Computed values

3C-SiC [F-43m], Al on C's site, charge +3, 2 unpaired electrons, Al relaxed off the site, like an interstitial beside a vacancy, no free-carrier scattering, 1e20 defects/cm³; r2SCAN + T-matrix and Boltzmann transport (remark: this method missed its lab check on dopants that give free carriers; the defect's scattering is probably a little low; leaves out scattering by the defect's spin or reorientation; may not be converged in the phonon mesh); decrease in the lattice contribution to the thermal conductivity at 300 K: 65 %; defect contribution to the thermal resistivity at 300 K: 3.6 m K/kW
cubic diamond (C), Zr(C) defect, 1 × 10²⁰ neutral defects per cubic centimeter; r2SCAN + T-matrix and Boltzmann transport (remark: this method missed its lab check); decrease in the lattice contribution to the thermal conductivity at 300 K: 83 %; defect contribution to the thermal resistivity at 300 K: 2.0 m K/kW
wurtzite AlN, W(i) defect, isotropic average, with 1e20 neutral defects per cm³; HSE06 (partly with r2SCAN force constants) + T-matrix and Boltzmann transport (remark: the same calculation in r2SCAN missed its lab check; from a small supercell, whose images affect the defect strongly); decrease in the lattice contribution to the thermal conductivity at 300 K: 76 %; defect contribution to the thermal resistivity at 300 K: 9.4 m K/kW
α-Al2O3, Cu(Al) defect, charge q = 0, 2S = 2, n_def = 1×10²⁰ cm⁻³, direction-averaged; PBEsol (partly with r2SCAN force constants) + T-matrix and Boltzmann transport (remark: the same calculation in r2SCAN missed its lab check; leaves out scattering by the defect's spin or reorientation); decrease in the lattice contribution to the thermal conductivity at 300 K: 13 %; defect contribution to the thermal resistivity at 300 K: 3.9 m K/kW